Simulation summary

AlN in R3m
functional: HSE06 hybrid DFT
remark: doubtful: it includes the strain energy of another functional's geometry
ΔEf: -1.54 eV per atom
experiment: AlN (hexagonal, P63mc): formation enthalpy = -78.47 kcal/mol, or -1.701 eV/atom

Zr2NiSb in Amm2
functional: OFR2
ΔEf: -0.58 eV per atom

Nb4MoAl in P4/mmm
functional: DFT-LDA
ΔEf: -0.12 eV per atom

Zr3C2P in P6_3/mmc
functional: r2SCAN meta-GGA
ΔEf: -1.22 eV per atom

Sr2TeH2 in I4/mmm
functional: RPA@r2SCAN
ΔEf: -1.20 eV per atom

Nb2Si3C5 in R3m
functional: PET-OMAD-S (machine-learned potential)
ΔEf: -0.01 eV per atom

LiSi2Sb3 in Imm2
functional: r2SCAN-L
ΔEf: 0.01 eV per atom

Rb2ScO6Cl in Fm-3m
functional: optB88-vdW
ΔEf: -1.11 eV per atom

RbCoSe2 in I-4m2
functional: OFR2
remark: doubtful: it includes the strain energy of another functional's geometry
ΔEf: -0.56 eV per atom

Sc2Pd2AgAu in Amm2
functional: MS-PBEl
ΔEf: -0.76 eV per atom

Bi3SbSe2Te4 in R3m
functional: vdW-DF3-opt1
remark: doubtful: it includes the strain energy of another functional's geometry
ΔEf: -0.23 eV per atom

BeAg2TiSe4 in I-4
functional: SCAN+rVV10
ΔEf: -0.65 eV per atom

Cu3Ni in Pmm2
functional: r2SCAN meta-GGA
ΔEf: 0.04 eV per atom

SO2 in Aea2
functional: DFT-LDA
ΔEf: -1.27 eV per atom

Ba3Ga2O6 in I4/mmm
functional: DFT-LDA
ΔEf: -2.65 eV per atom

CaAgZnSi2 in I-4m2
functional: MACE-MPA-0 (machine-learned potential)
ΔEf: -0.30 eV per atom